At the HSE06 on r²SCAN+rVV10 geometries level, AbA-BcB-CbC-BcB-stacked 4-layer MoS2 (sites labeled bottom to top, uppercase for anions and lowercase for cations) (remark: not checked against measurements) shows a change in average atomic-site electrostatic potential from layer 1 to layer 2 (numbered from the bottom up) of -43.9 mV, a change in average atomic-site electrostatic potential from layer 2 to layer 3 (numbered from the bottom up) of -1.1 mV and a change in average atomic-site electrostatic potential from layer 3 to layer 4 (numbered from the bottom up) of -6.5 mV.
At the transition-state theory on r²SCAN+rVV10 level, tetrakis(tert-butoxo)hafnium adsorbed on a full inhibitor layer of trimethoxy(propyl)silane (bound by Si(nPr)(OMe)3 + H* → SiC5H13O2* + CH4O; 2.5 per nm²), less one molecule per cell, on amorphous HfO2 with 6.7 OH per nm² (1.19 nm² cell, gas at 10 Pa) (remark: not checked against measurements; crowded by its periodic images; one patch of a glass that a learned potential made; with estimated vibrations) shows a log₁₀ of the equilibrium fractional surface coverage of the undissociated molecule at 250 °C, reactions excluded of -6.8.
According to ωB97M-V//PBE0-D3(BJ), the gas-phase reaction Si(SiMe3)(OMe)3 → Si(OMe)3 + SiMe3 has a ΔH_diss(298 K) of the bond of 350.5 kJ mol⁻¹, a ΔG_rxn at 298 K and 1 bar of 297 kJ mol⁻¹, a ΔG_rxn at 500 K and 1 bar of 259 kJ mol⁻¹ and a ΔG_rxn at 700 K and 1 bar of 222 kJ mol⁻¹.
According to RPBE on rescaled rev-vdW-DF2 geometries, Pt_Al in RuAl(110) (Al/Ru-terminated, site depth 2.1 Å) (remark: the same calculation in rev-vdW-DF2 missed its lab check on pure metals) has a substitution energy E_sub (Pt on the Al site, elemental solid reference states) of 1.61 eV and an energy of the impurity at this site relative to the same kind of site 4.2 Å deep (negative means more stable here) of -0.06 eV.
According to r²SCAN+rVV10, perovskite LaAlO3 ((001) film at 0% biaxial strain, space group C2/c) (remark: not checked against measurements; its symmetry isn't settled) has a theoretical electronic band gap of 4.3 eV.
At the HSE06 on r²SCAN geometries level, an O vacancy (charge +1; the missing O was bonded to 4 In; nearest metals In at 2.0 Å, In at 2.3 Å, In at 2.4 Å, In at 2.6 Å and In at 3.7 Å) in amorphous indium gallium zinc oxide with an atomic ratio of In:Ga:Zn = 5:1:3 (remark: not checked against measurements; a learned potential made the glass; it may ionize in a larger cell; this form is never the stable one in HSE06) shows a root-mean-square width of the entire electron spin resonance spectrum arising from indium, gallium and hydrogen hyperfine interactions of 369.2 mT, a second-moment width √M2 of the full In, Ga and H ESR hyperfine envelope omitting the nucleus with the largest share of M2 of 24.3 mT and a spin-density participation ratio normalised to a cell of about 170 atoms of 0.035.
According to RPBE//r²SCAN+rVV10, the reaction N-HfCl3* + N2H4 → N-HfCl2(NHNH2)* + HCl (co-reactant's ligand exchange; following N-H* + HfCl4 → N-HfCl3* + HCl; the grafted Hf is bonded to one N and three NH2 of the surface) on β-Si3N4(0001) with 6.0 NH2 and 6.0 NH per nm² (1.50 nm² cell) (remark: r2SCAN+rVV10 missed its lab check on barriers; a higher saddle may lie on the way) has an activation energy from an intermediate of 1.14 eV, an ETS relative to separated reactants of 1.36 eV, an Ea,rev (from an intermediate) of 1.12 eV and a max(Ej − Ei) over all states i and later states j of the reaction path, including the desorbed state of 1.47 eV.
At the HSE06 on r²SCAN geometries level, a Ga atom (bonded to 4 O; 3.82 Å from the defect) at interstitial H (charge -1; as a hydroxyl; nearest metals Zn at 2.6 Å, In at 2.7 Å, In at 2.7 Å, Zn at 2.9 Å and In at 2.9 Å) in amorphous indium gallium zinc oxide with an atomic ratio of In:Ga:Zn = 2:1:2 (remark: such values missed their lab check; a learned potential made the glass; it may ionize in a larger cell; metals trap two of the electrons, and in HSE06 such forms are almost never as stable as charge +1) shows a C_Q(⁷¹Ga) of -17.3 MHz.